[r2SCAN meta-GGA] MgCd3S2Te2 [R3m], (11-20) surface, 6.5 Å film: electron affinity = 3.66 eV
[PBE0@PBE] LaSi2NbO8 [I-4m2], (100) surface, 10.4 Å film: electron affinity = 3.50 eV
[HSE06 hybrid DFT] CuPt-ordered AlGaAs₂ (11-20), 8.0 Å film: electron affinity = 3.90 eV
[DFT (PBE)] LaSiGeTaO8 [I-4m2], (100) surface, 6.9 Å film: electron affinity = 4.03 eV
[rev-vdW-DF2] W₂S₃Se [Pm, monoclinic], 2D slab, 1 layer: electron affinity = 3.90 eV
[r2SCAN meta-GGA] WSeTe, neutral Te vacancy in a sheet, 36-atom cell (remark: doubtful): electron affinity = 3.84 eV
[DFT (PBEsol)] GeSiO4 [Cmmm], (010) surface, 12.3 Å film: electron affinity = 5.60 eV
[PBE+D3] CuLiCl₂ (11-20) [P3m1, trigonal], 7.8 Å film: electron affinity = 2.91 eV